{"formula": "EtOH adsorbed on α-cristobalite SiO2(101) with 4.9 Cl per nm²", "case": "molecular adsorption, coverage 0.61 nm⁻²", "xc": "r2SCAN+rVV10", "shortest adsorbate-surface O(ads)···Si(surf) contact (non-bonded) [angstrom]": 3.05}